DFT-HSE06 gives Si on Ga's site next to a vacancy of Ga in InGaZnO4 in P2/m (Ga and Zn ordered in rows, charge -1, spin 1/2, about C1 symmetry, nucleus: Zn with 4 O at 1.97 to 2.00 Å, 2.0 Å from the atom with the most spin) (remark: this charge is never the stable one; the isotropic part lacks core polarization) a smallest-magnitude principal value of the ⁶⁷Zn hyperfine tensor of -14.0 MHz, a ⁶⁷Zn principal hyperfine coupling constant (intermediate in magnitude) of -14.9 MHz and a principal component of A(⁶⁷Zn) with the largest absolute value of -18.1 MHz.